Computed values

At the HSE06 level, the (110) surface of SrCaAuAl (Amm2) (9.4 Å film) shows a vacuum work function of 3.0 eV. According to HSE06, the (100) surface of YMnSiN (P4/nmm) (3.6 Å film) has a calculated energy band gap of 0.0 eV. According to r2SCAN, the (110) surface of MgZrN2 (I41/amd) (7.9 Å film) has a CBM depth below vacuum of 2.8 eV. At the GAM level, a neutral Ta vacancy in a sheet of Ta2MoS5Se (36-atom cell, from the pure elements) (remark: doubtful: it includes the strain energy of another functional's geometry) shows a ΔEf of 5.1 eV. According to r2SCAN, the (001) surface of Co8Al (I4/mmm) (7.0 Å film) has an average distance from each atom to its closest neighbor of 2.436 angstrom, a film thickness measured between the outermost atomic centers of 5.379 angstrom and a shortest interatomic distance of 2.419 angstrom. At the r²SCAN+rVV10 level, a W-for-Zn substitution in zinc-blende ZnTe (1 in 16) shows a substitution energy E_sub of 4.9 eV. According to HSE06, the Si2CGe(110) surface (Fmm2, #42) (4.9 Å film) has a CBM depth below vacuum of 4.5 eV. At the MEAM (force field) level, the Mn8Co(100) surface (I4/mmm, #139) (11.0 Å film) shows an E_surf of 1.6 J m⁻². At the PBEsol level, ordered CuAl0.25Ga0.75Se0.5Te1.5 (P1, #1) shows a calculated energy band gap of 0.0 eV. At the PET-OMat-S (machine-learned potential) level, Ag4Cu3 (I4mm) shows a mean atomic volume of 15 Å³/atom. According to HSE06, C substituting for N in HfZr2N (R-3m) (1 in 7) (remark: doubtful: it includes the strain energy of another functional's geometry) has a substitution energy E_sub of 1.7 eV. At the r2SCAN level, ordered Sc3Te0.5Se0.5 (Amm2, #38) shows a B0 of 71 GPa. At the HSE06 level, Hf2IrNi3Si4 (P-4m2, #115) shows a density of states within about 0.4 eV of the Fermi energy of 0.214 states/eV per atom. At the r2SCAN level, the (11-20) surface of W2RuIr4Cu (P3m1) (4.1 Å film) shows an average distance from each atom to its closest neighbor of 2.503 angstrom, a film thickness measured between the outermost atomic centers of 2.696 angstrom and a shortest interatomic distance of 2.355 angstrom. According to r2SCAN, a neutral vanadium vacancy in Ag2AuVS4 (I-42m, #121) (32-atom cell, from the pure elements) has a ΔEf of 5.5 eV. At the TM level, a thin (001)-oriented layer of Ra2AuO3 (about 13 Å thick (on the ordered crystal's own axes), with Ca for the outermost Ra) shows a density of states within about 0.2 eV of the Fermi energy of 0.075 states/eV per atom. According to r2SCAN, a neutral Cl vacancy in Fr2HCl (R-3m) (28-atom cell, from the pure elements) has a ΔEf of 4.6 eV. At the r2SCAN level, a Mn-for-vanadium substitution in NbVP (P31m, #157) (1 in 9) shows a density of states within about 0.4 eV of the Fermi energy of 0.549 states/eV per atom. According to PBEsol, Au2Ag2Ga (C2/c, #15) has a density of states within about 0.4 eV of the Fermi energy of 0.302 states/eV per atom. At the LDA level, Zn5SSe2Te2 (I-4m2) shows an effective mass of electrons of 0.09 m0. At the HSE06 level, B10N8AsP (C222, #21) shows a mean atomic volume of 7 Å³/atom. According to WC, the Cs2TaF2Br4(110) surface (C2/m, #12) (12.2 Å film) has a density of states within about 0.2 eV of the Fermi energy of 0.543 states/eV per atom. According to vdW-DF2, a neutral Ba vacancy (14-fold site) in Ba2Ca2PBiO (I4mm, #107) (35-atom cell, from the pure elements) (remark: doubtful: it includes the strain energy of another functional's geometry) has a ΔEf of 3.1 eV. According to MEAM (force field), the Co3Ni(100) surface (Pmmn, #59) (7.9 Å film) has an E_surf of 1.8 J m⁻².